Computed values

crystal	symmetry	case	method	remark	result
ZrIn2Ga intermetallic	#139	(100)-oriented surface, thickness t = 4.1 Å	HSE06 hybrid DFT	doubtful	density of states within about 0.2 eV of the Fermi energy 0.702 states/eV per atom
LaCoGe2	Cmcm	(001) surface, 8.4 Å film	r2SCAN meta-GGA	-	density of states within about 0.2 eV of the Fermi energy 0.792 states/eV per atom
Ti3RuPd4 intermetallic	#123	(110)-oriented surface, thickness t = 11.2 Å	GGA-PBEsol	-	density of states within about 0.2 eV of the Fermi energy 0.753 states/eV per atom
VTc	Pm-3m	(110) surface, 10.6 Å film	HSE06 hybrid DFT	-	density of states within about 0.2 eV of the Fermi energy 0.459 states/eV per atom
Ta2Mo3 intermetallic	#166	-	GGA-PBEsol	-	density of states within about 0.2 eV of the Fermi energy 0.484 states/eV per atom; shear modulus (VRH average) 104.2 GPa; Young's modulus E in the Hill approximation 274.9 GPa; C11 390.8 GPa; C12 177.0 GPa; C13 198.9 GPa
CaF2-type PtAl2(311) surface	-	thickness t = 7.1 Å	r2SCAN meta-GGA	-	density of states within about 0.2 eV of the Fermi energy 0.494 states/eV per atom
V4Mo3	R-3m	(0001) surface, 6.2 Å film	DFT-LDA	-	density of states within about 0.2 eV of the Fermi energy 1.510 states/eV per atom
LiYbPb intermetallic	#187	(11-20)-oriented surface, thickness t = 9.7 Å	GGA-PBEsol	doubtful	density of states within about 0.2 eV of the Fermi energy 4.311 states/eV per atom